Computed values

r2SCAN meta-GGA run on Zn2AlPN4 in I-4 finished: shear modulus = 116 GPa, Young's modulus = 293 GPa
r2SCAN+rVV10 run on Cd31RhTe24Se8 in Cmm2, orthorhombic finished: shear modulus = 14 GPa, Young's modulus = 38 GPa
r2SCAN+U run on HfV15O40 in I4 finished: shear modulus = 32 GPa, Young's modulus = 72 GPa
r2SCAN meta-GGA run on Li6Zn3N4 in P3m1, trigonal finished: shear modulus = 65 GPa, Young's modulus = 160 GPa
r2SCAN meta-GGA run on Nb4InB6S2 in P-6m2, hexagonal finished: shear modulus = 58 GPa, Young's modulus = 153 GPa
r2SCAN+rVV10 run on GdAg14Cd6GaSn6Te14Se14 in C2, monoclinic finished: shear modulus = 12 GPa, Young's modulus = 34 GPa
r2SCAN meta-GGA run on LaPd3Be2 in P6/mmm, hexagonal finished: shear modulus = 61 GPa, Young's modulus = 157 GPa
r2SCAN meta-GGA run on Zn8In3Ga5O20 in R3m finished: shear modulus = 54 GPa, Young's modulus = 148 GPa
r2SCAN meta-GGA run on La2Y7HgN9 in P4/mmm, tetragonal finished: shear modulus = 48 GPa, Young's modulus = 121 GPa
r2SCAN meta-GGA run on ZrNbGa4 in Pmmm, orthorhombic finished: shear modulus = 69 GPa, Young's modulus = 173 GPa
r2SCAN meta-GGA run on LaTh2C6 in C2/c, monoclinic finished: shear modulus = 46 GPa, Young's modulus = 120 GPa
r2SCAN+U run on Ba7CuFe8As16O44 in P1, triclinic finished: shear modulus = 33 GPa, Young's modulus = 84 GPa
r2SCAN meta-GGA run on HgBeF4 in Cmcm, orthorhombic finished: shear modulus = 14 GPa, Young's modulus = 36 GPa
DFT (PBEsol) run on LiRhAl2 in Cmme finished: shear modulus = 77 GPa, Young's modulus = 191 GPa
r2SCAN meta-GGA run on MnFeCo4AlSi in P4/mmm finished: shear modulus = 125 GPa, Young's modulus = 316 GPa
r2SCAN meta-GGA run on ZrCo2Si2 in I4/mmm finished: shear modulus = 125 GPa, Young's modulus = 310 GPa